DFT results

We ran r2SCAN on orthorhombic holmium nickel oxide and found that its depth of absorption at 30.4 nm by TDDFT is 9.2 nm, its depth of absorption at 58.4 nm by TDDFT is 6.9 nm, its reflectance at 30.4 nm by TDDFT is 3.7 % and its reflectance at 58.4 nm by TDDFT is 10.6 %.